Computed values

r2SCAN+rVV10 run on RbAuTe [Cmcm] finished: crystallographic density D_x = 5.82 g/cm^3, energy relative to the most stable decomposition products = 26 meV atom⁻¹, energy of cohesion = 3.10 eV atom⁻¹
r2SCAN+rVV10 run on NaAlS2 [No. 9] finished: cell volume per atom = 21.1 Å^3/atom
DD-r2SCANH run on KMgP [No. 129] finished: theoretical E_gap = 3.23 eV
PBEsol run on Zn3F7 [No. 65] finished: crystallographic density D_x = 4.00 g/cm^3, Fermi-level density of states = 0.29 per eV per atom
r2SCAN run on CsNb(PO4)2 [C2/m] finished: theoretical E_gap = 3.19 eV
r2SCAN run on NiAs-type NbS [P63/mmc] finished: ΔE_f = -1.07 eV atom⁻¹
r2SCAN run on cesium zinc trifluoride (CsZnF3) [No. 194] finished: ε(0) = 9.8
r2SCAN with independent particles and HSE06's gap, where absorption reaches 1 per μm run on ZnSn4O2(BO3)2 [No. 81] (remark: by direct transitions alone, 0.35 eV above the indirect gap) finished: photon energy at α = 1 × 10⁴ cm⁻¹ = 3.21 eV
r2SCAN run on BaUO2F4 [No. 12] finished: net magnetic moment μ = 0.00 μB per atom
r2SCAN+rVV10 run on NaSc4Se5 [R-3m] finished: ΔE_f = -1.84 eV atom⁻¹
r2SCAN run on Sr2BeO3 [Cmce] finished: net magnetic moment μ = 0.00 μB per atom
HSE06 run on CuZnP [No. 216] finished: theoretical E_gap = 0.70 eV
r2SCAN with independent particles and HSE06's gap, at 589 nm run on Ruddlesden–Popper Ba3Zr2O7 finished: birefringence at 589 nm (if below the direct band gap) = 0.033, real part of the refractive index at 589 nm (provided the direct gap exceeds the photon energy) = 2.04
r2SCAN run on BaCu7Tl3P16 [No. 218] finished: ΔE_f = -0.24 eV atom⁻¹
a model fitted to full electron-phonon transport (PBEsol, on bands fitted to HSE06's, with spin-orbit coupling) run on 2H-LiTaSe2 [No. 194], carriers: electrons finished: optimized power factor S²σ for electron doping (directional mean, model calibrated on full matrix elements) = 32 μW/(cm K²)
r2SCAN+rVV10 run on Ta4BC3 [No. 63] finished: crystallographic density D_x = 14.38 g/cm^3, energy relative to the most stable decomposition products = 10 meV atom⁻¹, energy of cohesion = 8.60 eV atom⁻¹, Fermi-level density of states = 0.26 per eV per atom
a calculation of effective masses (r2SCAN on HSE06's structure, without spin-orbit coupling) run on TlBa2NbO6 [No. 225] finished: effective hole mass m_h* along the direction of smallest mass = 0.75 m0, effective hole mass m_h* along the direction of largest mass = 0.75 m0, energy separation between the highest and second-highest valence bands at the VBM k-point = 0.00 eV, smallest vertical gap to the next band up among states near the conduction band edge = 1.19 eV, smallest energy separation to the next band among states near the valence band maximum = 0.00 eV
r2SCAN+rVV10 run on ZrBi [No. 63] finished: total solar absorptance of a smooth, flat surface = 48 %, −ε′/ε″ (633 nm) = 0.00, optical reflectivity at a wavelength of 633 nm = 50 %, visible light transmittance of a film 10 nm thick = 23 %, polarization contrast in reflectance at 633 nm = 9 points
r2SCAN+rVV10 run on PoTe [No. 123] finished: net magnetic moment μ = 0.00 μB per atom
an independent-particle absorption spectrum (r2SCAN, shifted to HSE06's gap) run on SrBr2O4 [No. 70], gap: HSE06, wavelength: 589, thickness: 500 finished: theoretical optical absorption edge minus bandgap = 0.38 eV, polarization anisotropy of the absorption onset = 0.16 eV, abs. coeff. (589 nm) = 0.00 per μm, theoretical maximum solar cell efficiency for a film 500 nm thick = 0.7 %, optical constant n at 589 nm = 1.97, 589 nm birefringence = 0.495
PBEsol run on Zr2SiAsTe2 [P-4m2] finished: square-wire resistivity ρ (w = 8 nm, T = 300 K) = 30.2 μΩ·cm
mBJ run on CeCd2O2F4 [No. 164] finished: theoretical E_g^dir − E_g (mBJ) = 0.07 eV
r2SCAN run on K2TaO3(OH) [No. 8] finished: net magnetic moment μ = 0.00 μB per atom
r2SCAN run on Th2Si(P2O7)3 [No. 4] finished: net magnetic moment μ = 0.00 μB per atom